DFT results

[HSE06 hybrid DFT] V_As–2H complex near the Al2O3/cation-terminated In0.5Ga0.5As(001) interface, 2.0 Å into the In0.5Ga0.5As from interface 1, the upper cation-terminated (001) face of In0.5Ga0.5As against Al2O3 (remark: one site in one model; a metastable level; the passivant doesn't stay bonded at the defect; includes a wider rearrangement of the stack; its depth differs with its charge; this method missed its lab check): transition level above valence band of In0.5Ga0.5As (+3/+2) = 0.38 eV